DFT results

Formula	System	Theory	Remark	Result
F_O in amorphous In-Zn oxide (In:Zn = 1:2)	arithmetic mean of 5 sites, each with 2 In and 1 Zn adjacent to the defect anion, E$_F$ at the CB edge, μ set by ½F$_2$ and ½O$_2$	HSE06 hybrid DFT	a learned potential made the glass; not checked against measurements; some sites trap no further electrons	formation energy in charge state +1 -1.22 eV
Si vacancy near the Si$_3$N$_4$/Si(001) interface	1.1 Å into the Si from interface 2, at a site bonded to 2 N + 2 Si, Fermi level at the VBM of Si, against Si	HSE06 hybrid DFT	one site in one model; includes a wider rearrangement of the stack; not checked against measurements	defect formation energy in charge state +2 1.44 eV; defect formation energy in charge state 0 2.88 eV; defect formation energy in charge state -1 3.40 eV; defect formation energy in charge state -2 4.27 eV
Mo((CH3)3CN)2(C2H4)Cl adsorbed on Mo(110)	-	RPBE//rev-vdW-DF2	the same calculation in rev-vdW-DF2 missed its lab check; some starts fell apart, so it may be short-lived	formation energy w.r.t. Mo(s) + CH$_4$(g) + NH$_3$(g) + HCl(g) + H$_2$(g) 7.87 eV
N_O defect in amorphous InGaZnO$_4$ with a low mass density of 5.53 g cm⁻³	substituting for O that had bonds to Ga (1.83 Å), Zn (1.98 and 2.49 Å) and In (2.16 Å), n-type limit (E$_F$ at CBM), ½N$_2$ and ½O$_2$ reservoirs	DD-PBE0	a learned potential made the glass; not checked against measurements, and a related check on crystals missed; a single hole may be bound too weakly; one site in one model	formation energy in charge state 0 4.57 eV
CH3CHCH adsorbed on Si-terminated TaSi2(10-12)	-	RPBE//rev-vdW-DF2	the same calculation in rev-vdW-DF2 missed its lab check	formation energy (reference species: CH$_4$(g), H$_2$(g)) 2.99 eV
adsorbed Ir(PF$_3$) on Ir(111)	-	RPBE//rev-vdW-DF2	the same calculation in rev-vdW-DF2 missed its lab check	formation energy relative to Ir(s), HF(g), PH$_3$(g) and H$_2$(g) -0.84 eV
adsorbed CH$_3$N(C)CH$_3$ on Co(0001)	-	rev-vdW-DF2	this method missed its lab check	formation energy referenced to gas-phase CH$_4$, NH$_3$ and H$_2$ 2.36 eV
adsorbed SiI$_2$CH$_3$ on the silicon-terminated (210) surface of TiSi (indexed with b < c < a)	-	optB88-vdW//rev-vdW-DF2	the same calculation in rev-vdW-DF2 missed its lab check; some starts fell apart, so it may be short-lived	formation energy (gas-phase reference states: CH$_4$, SiH$_4$, HI, H$_2$) -3.24 eV
a C vacancy near the interface of SiO2 on the polar faces of 4H-SiC	6.4 Å into the 4H-SiC from interface 1, the Si face, (0001), of 4H-SiC against SiO2, at a site bonded to 4 Si, Fermi level at the VBM of 4H-SiC, against graphite	r2SCAN meta-GGA	one site in one model; not checked against measurements	defect formation energy in charge state +2 2.37 eV; defect formation energy in charge state +1 3.48 eV; defect formation energy in charge state 0 4.82 eV; defect formation energy in charge state -1 7.04 eV; defect formation energy in charge state -2 9.39 eV
cyclo[CCCHCHCHCH]/tetragonal WSi$_2$(112) (Si-terminated)	-	RPBE//rev-vdW-DF2	the same calculation in rev-vdW-DF2 missed its lab check	formation energy (reference species: CH$_4$(g), H$_2$(g)) 7.74 eV
adsorbed Si(CH$_3$)(CHCH$_2$) on Al-terminated θ-CuAl$_2$(001)	-	rev-vdW-DF2	this method missed its lab check	formation energy referenced to gas-phase CH$_4$, SiH$_4$ and H$_2$ 1.45 eV
adsorbed CHCNCH on Ru(10$\bar{1}$1)	-	r²SCAN+rVV10//rev-vdW-DF2	the same calculation in rev-vdW-DF2 missed its lab check	formation energy referenced to gas-phase CH$_4$, NH$_3$ and H$_2$ 3.80 eV